DFT results

| Formula | Symmetry | Method | Volume [Å^3/atom] |
|---|---|---|---|
| orthorhombic CsSrVF6 | Imma | r2SCAN+U | 17.6 |